At the r2SCAN+rVV10 with HSE06 band edges level, the SrF2(111) [Fm-3m]/Ba2OTe(001) [P4/nmm] heterojunction shows a VBM of SrF2 relative to Ba2OTe of -4.84 eV and a CBM of SrF2 relative to Ba2OTe of 1.81 eV.
According to r2SCAN+rVV10 with HSE06 band edges, the SnSe(100) [Pnma]/CsS(011) [Immm] heterojunction has a VBM of SnSe relative to CsS of -0.281 eV and a CBM of SnSe relative to CsS of -2.00 eV.
According to r2SCAN+rVV10 with HSE06 band edges, Cmcm BaZnOS(010) on Fm-3m PbSe(100) has a VBM of BaZnOS relative to PbSe of -1.59 eV and a CBM of BaZnOS relative to PbSe of 1.48 eV.
According to r2SCAN+rVV10 with HSE06 band edges, the BaF2(111) [Fm-3m]/YOF(01-12) [R-3m] heterojunction, coincidence cell 2 has a VBM of BaF2 relative to YOF of -2.00 eV and a CBM of BaF2 relative to YOF of 0.176 eV.
At the r2SCAN+rVV10 with HSE06 band edges level, F-43m ZnTe(100) on I4/mcm SrS2(001) shows a VBM of ZnTe relative to SrS2 of -0.0833 eV and a CBM of ZnTe relative to SrS2 of -0.425 eV.
At the r2SCAN+rVV10 with HSE06 band edges level, Fm-3m K2S(110) on R-3c Al2O3(01-12) shows a VBM of K2S relative to Al2O3 of 1.88 eV and a CBM of K2S relative to Al2O3 of -2.96 eV.
At the r2SCAN+rVV10 with HSE06 band edges level, the SrTiO3(100) [Pm-3m]/MgSc2S4(100) [Fd-3m] heterojunction shows a VBM of SrTiO3 relative to MgSc2S4 of -0.811 eV and a CBM of SrTiO3 relative to MgSc2S4 of -0.0833 eV.
According to r2SCAN+rVV10 with HSE06 band edges, the KF(100) [Fm-3m]/MnTiO3(0001) [R-3] heterojunction has a VBM of KF relative to MnTiO3 of -3.91 eV and a CBM of KF relative to MnTiO3 of 1.13 eV.
According to r2SCAN+rVV10 with HSE06 band edges, the InN(11-20) [P6_3mc]/YCuO2(11-20) [P6_3/mmc] heterojunction, coincidence cell 2 has a VBM of InN relative to YCuO2 of 0.418 eV and a CBM of InN relative to YCuO2 of -2.83 eV.
According to r2SCAN+rVV10 with HSE06 band edges, the Ba2CaWO6(101) [I4/m]/MoTe2(0001) [P6_3/mmc] heterojunction has a VBM of Ba2CaWO6 relative to MoTe2 of -0.212 eV and a CBM of Ba2CaWO6 relative to MoTe2 of 2.82 eV.
According to r2SCAN+rVV10 with HSE06 band edges, Fm-3m NaBr(100) on Pm-3m CsPbBr3(100) has a VBM of NaBr relative to CsPbBr3 of -2.09 eV and a CBM of NaBr relative to CsPbBr3 of 2.23 eV.
According to r2SCAN+rVV10 with HSE06 band edges, the GeO2(100) [P4_2/mnm]/AlTaO4(010) [Pbcn] heterojunction, coincidence cell 2 has a VBM of GeO2 relative to AlTaO4 of -1.48 eV and a CBM of GeO2 relative to AlTaO4 of -2.71 eV.
At the r2SCAN+rVV10 with HSE06 band edges level, Fm-3m MgO(100) on Cmce Ba2PdF6(100) shows a VBM of MgO relative to Ba2PdF6 of 1.13 eV and a CBM of MgO relative to Ba2PdF6 of 3.80 eV.
At the r2SCAN+rVV10 with HSE06 band edges level, the BiInO3(100) [Pna2_1]/AgAlSe2(110) [I-42d] heterojunction shows a VBM of BiInO3 relative to AgAlSe2 of -1.34 eV and a CBM of BiInO3 relative to AgAlSe2 of 0.182 eV.
At the r2SCAN+rVV10 with HSE06 band edges level, C2/m Ga2O3(100) on C2/m Ga4GeO8(001) shows a VBM of Ga2O3 relative to Ga4GeO8 of -0.176 eV and a CBM of Ga2O3 relative to Ga4GeO8 of -0.256 eV.
According to r2SCAN+rVV10 with HSE06 band edges, the SnS2(0001) [P-3m1]/Te2O5(10-1) [P2_1] heterojunction has a VBM of SnS2 relative to Te2O5 of -0.256 eV and a CBM of SnS2 relative to Te2O5 of -1.31 eV.